First-principles data

Q: What does ωB97M-V/SMD//B3LYP-D4 give for the Si–F bond-breaking reaction of SiF3-F with NH3 in water (3 additional explicit water molecules, 1 M etchant, associative mechanism) (remark: this method missed its lab check)?
A: The in vacuo electronic energy contribution to the free energy of activation at 25 °C is 60.3 kJ/mol, the continuum solvation contribution to ΔG‡ at 25 °C is 13.0 kJ/mol, the zero-point component ΔE_ZPE of the Gibbs activation energy at 25 °C is -3.3 kJ/mol, the thermal enthalpy term in the activation free energy at 25 °C is -5.2 kJ/mol and the ΔG‡ − ΔH‡ at 25 °C (entropic term, −TΔS‡) is 10.9 kJ/mol.

Q: What does ωB97M-V/SMD//B3LYP-D4 give for the aqueous cleavage of the Si-C bond of Si(OH)3-CH2Cl (a cluster model of a low-k film, as made or after a plasma) by water (model with 3 extra explicit waters, reacting associatively in pure water) (remark: this method missed its lab check)?
A: The in vacuo electronic energy contribution to the free energy of activation at 25 °C is 112.7 kJ/mol, the continuum solvation contribution to ΔG‡ at 25 °C is 4.3 kJ/mol, the zero-point component ΔE_ZPE of the Gibbs activation energy at 25 °C is 6.1 kJ/mol, the thermal enthalpy term in the activation free energy at 25 °C is -4.5 kJ/mol and the ΔG‡ − ΔH‡ at 25 °C (entropic term, −TΔS‡) is 52.2 kJ/mol.

Task: estimate the ωB97M-V/SMD//B3LYP-D4 result for the aqueous oxidation of the Si-Si bond of Si(OH)3-SiH3 (a cluster model of silicon) by Br2 (3 further explicit waters, etchant at 1 mol/L, one-step oxidation) (remark: this method missed its lab check).
Answer: in vacuo electronic energy contribution to the free energy of activation at 25 °C -2.0 kJ/mol, continuum solvation contribution to ΔG‡ at 25 °C 21.9 kJ/mol, zero-point component ΔE_ZPE of the Gibbs activation energy at 25 °C 7.5 kJ/mol, thermal enthalpy term in the activation free energy at 25 °C -1.0 kJ/mol and ΔG‡ − ΔH‡ at 25 °C (entropic term, −TΔS‡) 56.3 kJ/mol

Q: What does ωB97M-V/SMD//B3LYP-D4 give for joint attack of aqueous HF and H3O⁺ on cluster-modeled low-k organosilicate (Si(CH3)2(OH)-OSiH3) with Si-O bond rupture (1 M pre-complexed etchant, +3 explicit H2O, direct reaction, no adduct formed) (remark: this method missed its lab check)?
A: The in vacuo electronic energy contribution to the free energy of activation at 25 °C is 15.1 kJ/mol, the continuum solvation contribution to ΔG‡ at 25 °C is -0.7 kJ/mol, the zero-point component ΔE_ZPE of the Gibbs activation energy at 25 °C is 9.9 kJ/mol, the thermal enthalpy term in the activation free energy at 25 °C is -0.8 kJ/mol and the ΔG‡ − ΔH‡ at 25 °C (entropic term, −TΔS‡) is 56.6 kJ/mol.

Task: estimate the ωB97M-V/SMD//B3LYP-D4 result for the aqueous cleavage of the Si-N bond of Si(NHSiH3)2F-NHSiH3 (a cluster model of silicon nitride) by HO2⁻ (keeping its O-O bond) (3 further explicit waters, etchant at 1 mol/L, associative path) (remark: this method missed its lab check; ωB97M-V's Si-N barriers are far below those from measured etch rates).
Answer: in vacuo electronic energy contribution to the free energy of activation at 25 °C 119.6 kJ/mol, continuum solvation contribution to ΔG‡ at 25 °C -60.0 kJ/mol, zero-point component ΔE_ZPE of the Gibbs activation energy at 25 °C -12.2 kJ/mol, thermal enthalpy term in the activation free energy at 25 °C 3.8 kJ/mol and ΔG‡ − ΔH‡ at 25 °C (entropic term, −TΔS‡) -11.3 kJ/mol

Q: What does ωB97M-V/SMD//B3LYP-D4 give for water-induced Si–Si bond scission in the Si(OH)3-SiH3 cluster model of silicon in aqueous solution (1 further explicit water, in pure water, associative path) (remark: this method missed its lab check)?
A: The in vacuo electronic energy contribution to the free energy of activation at 25 °C is 157.8 kJ/mol, the continuum solvation contribution to ΔG‡ at 25 °C is -80.2 kJ/mol, the zero-point component ΔE_ZPE of the Gibbs activation energy at 25 °C is 0.0 kJ/mol, the thermal enthalpy term in the activation free energy at 25 °C is -2.2 kJ/mol and the ΔG‡ − ΔH‡ at 25 °C (entropic term, −TΔS‡) is 37.1 kJ/mol.

Q: What does ωB97M-V/SMD//B3LYP-D4 give for the aqueous cleavage of the Ta-N bond of TaO(OH)2-NHTaO(OH)2 (a cluster model of the oxidised surface of a nitride of Ta) by acid hydrolysis with H3O⁺ (3 further explicit waters, etchant at 1 mol/L, hydrolysis) (remark: this method missed its lab check; the metal has fewer neighbors than in many solids, so may react far more easily than its film; the metal may hold too few waters; ωB97M-V's barriers on metals are below measured ones; forms with a further bridge, which can be much lower, were left out)?
A: The in vacuo electronic energy contribution to the free energy of activation at 25 °C is 36.2 kJ/mol, the continuum solvation contribution to ΔG‡ at 25 °C is 13.5 kJ/mol, the zero-point component ΔE_ZPE of the Gibbs activation energy at 25 °C is -6.9 kJ/mol, the thermal enthalpy term in the activation free energy at 25 °C is 0.0 kJ/mol and the ΔG‡ − ΔH‡ at 25 °C (entropic term, −TΔS‡) is -0.7 kJ/mol.

Q: What does ωB97M-V/SMD//B3LYP-D4 give for the aqueous-phase hydrolysis of the Si-O linkage by water in the Si(OH)3-OSiH3 cluster representing SiO2 (no further explicit waters, etchant at 1 mol/L, associative path) (remark: this method missed its lab check)?
A: The in vacuo electronic energy contribution to the free energy of activation at 25 °C is 93.0 kJ/mol, the continuum solvation contribution to ΔG‡ at 25 °C is 17.6 kJ/mol, the zero-point component ΔE_ZPE of the Gibbs activation energy at 25 °C is 2.9 kJ/mol, the thermal enthalpy term in the activation free energy at 25 °C is -5.4 kJ/mol and the ΔG‡ − ΔH‡ at 25 °C (entropic term, −TΔS‡) is 34.8 kJ/mol.

Q: What does ωB97M-V/SMD//B3LYP-D4 give for the Si(NHSiH3)(NH2)2-NH2 + H2O reaction in aqueous solution (Si–N cleavage, silicon nitride cluster model) (model with 3 extra explicit waters, reacting associatively in pure water) (remark: this method missed its lab check; ωB97M-V's Si-N barriers are far below those from measured etch rates)?
A: The in vacuo electronic energy contribution to the free energy of activation at 25 °C is 31.9 kJ/mol, the continuum solvation contribution to ΔG‡ at 25 °C is -4.4 kJ/mol, the zero-point component ΔE_ZPE of the Gibbs activation energy at 25 °C is 6.0 kJ/mol, the thermal enthalpy term in the activation free energy at 25 °C is -1.3 kJ/mol and the ΔG‡ − ΔH‡ at 25 °C (entropic term, −TΔS‡) is 45.9 kJ/mol.

Q: What does ωB97M-V/SMD//B3LYP-D4 give for aqueous-phase scission of the silicon–oxygen bond in Si(OSiH3)2(OH)-OH (a molecular model for SiO2) by the HF2⁻ ion (3 additional explicit water molecules, 1 M etchant, associative mechanism) (remark: this method missed its lab check)?
A: The in vacuo electronic energy contribution to the free energy of activation at 25 °C is -97.3 kJ/mol, the continuum solvation contribution to ΔG‡ at 25 °C is 70.9 kJ/mol, the zero-point component ΔE_ZPE of the Gibbs activation energy at 25 °C is 14.9 kJ/mol, the thermal enthalpy term in the activation free energy at 25 °C is -3.4 kJ/mol and the ΔG‡ − ΔH‡ at 25 °C (entropic term, −TΔS‡) is 64.1 kJ/mol.

Task: estimate the ωB97M-V/SMD//B3LYP-D4 result for the wet-etch step in which aqueous H3O⁺ breaks the Si-Cl bond of SiH2(SiH3)-Cl (a model cluster for silicon previously etched with a halogen) by acid hydrolysis (3 additional explicit water molecules, 1 M etchant, associative mechanism) (remark: this method missed its lab check; probably too high, as the hydronium must stay beside the bond).
Answer: in vacuo electronic energy contribution to the free energy of activation at 25 °C 101.0 kJ/mol, continuum solvation contribution to ΔG‡ at 25 °C -97.3 kJ/mol, zero-point component ΔE_ZPE of the Gibbs activation energy at 25 °C 5.6 kJ/mol, thermal enthalpy term in the activation free energy at 25 °C -5.5 kJ/mol and ΔG‡ − ΔH‡ at 25 °C (entropic term, −TΔS‡) 62.7 kJ/mol

Task: estimate the ωB97M-V/SMD//B3LYP-D4 result for Ge–H bond rupture in aqueous medium with F⁻ as the etching species (SiGe represented by the cluster Ge(SiH3)3–H) (3 extra explicit H2O, [etchant] = 1 M, direct route, no adduct) (remark: this method missed its lab check; a lower path may exist; ωB97M-V's barriers for Ge and SiGe are far above those from measured etch rates).
Answer: in vacuo electronic energy contribution to the free energy of activation at 25 °C 69.1 kJ/mol, continuum solvation contribution to ΔG‡ at 25 °C 61.2 kJ/mol, zero-point component ΔE_ZPE of the Gibbs activation energy at 25 °C -6.8 kJ/mol, thermal enthalpy term in the activation free energy at 25 °C -1.9 kJ/mol and ΔG‡ − ΔH‡ at 25 °C (entropic term, −TΔS‡) 60.3 kJ/mol

Q: What does ωB97M-V/SMD//B3LYP-D4 give for the attack of aqueous HF on Si(GeH3)3–H (molecular model of SiGe) with Si–H bond rupture (3 additional explicit water molecules, 1 M etchant, associative mechanism) (remark: this method missed its lab check)?
A: The in vacuo electronic energy contribution to the free energy of activation at 25 °C is 83.3 kJ/mol, the continuum solvation contribution to ΔG‡ at 25 °C is -30.3 kJ/mol, the zero-point component ΔE_ZPE of the Gibbs activation energy at 25 °C is -10.4 kJ/mol, the thermal enthalpy term in the activation free energy at 25 °C is 4.5 kJ/mol and the ΔG‡ − ΔH‡ at 25 °C (entropic term, −TΔS‡) is 39.9 kJ/mol.

Q: What does ωB97M-V/SMD//B3LYP-D4 give for the hydrolysis of the Si–H bond of the silicon cluster model Si(SiH3)F2-H in water (model with 3 extra explicit waters, reacting associatively in pure water) (remark: this method missed its lab check)?
A: The in vacuo electronic energy contribution to the free energy of activation at 25 °C is 28.9 kJ/mol, the continuum solvation contribution to ΔG‡ at 25 °C is -3.5 kJ/mol, the zero-point component ΔE_ZPE of the Gibbs activation energy at 25 °C is -4.1 kJ/mol, the thermal enthalpy term in the activation free energy at 25 °C is -1.1 kJ/mol and the ΔG‡ − ΔH‡ at 25 °C (entropic term, −TΔS‡) is 44.1 kJ/mol.

Q: What does ωB97M-V/SMD//B3LYP-D4 give for dimer opening by OH⁻ in water at the Si-Si bond of Si(OH)-Si (silicon cluster model: Si9 cage from Si(100), H-terminated) (3 extra explicit H2O, [etchant] = 1 M, direct route, no adduct) (remark: this method missed its lab check; a lower path may exist)?
A: The in vacuo electronic energy contribution to the free energy of activation at 25 °C is 56.2 kJ/mol, the continuum solvation contribution to ΔG‡ at 25 °C is 9.9 kJ/mol, the zero-point component ΔE_ZPE of the Gibbs activation energy at 25 °C is -7.3 kJ/mol, the thermal enthalpy term in the activation free energy at 25 °C is -2.8 kJ/mol and the ΔG‡ − ΔH‡ at 25 °C (entropic term, −TΔS‡) is 9.6 kJ/mol.

Q: What does ωB97M-V/SMD//B3LYP-D4 give for the H3PO4-aided aqueous reaction of water with the SiO2 model cluster Si(OSiH3)F2-OSiH3 that breaks the Si–O bond (3 additional explicit water molecules, 1 M etchant, associative mechanism) (remark: this method missed its lab check)?
A: The in vacuo electronic energy contribution to the free energy of activation at 25 °C is -18.8 kJ/mol, the continuum solvation contribution to ΔG‡ at 25 °C is 6.4 kJ/mol, the zero-point component ΔE_ZPE of the Gibbs activation energy at 25 °C is 6.2 kJ/mol, the thermal enthalpy term in the activation free energy at 25 °C is -3.4 kJ/mol and the ΔG‡ − ΔH‡ at 25 °C (entropic term, −TΔS‡) is 66.6 kJ/mol.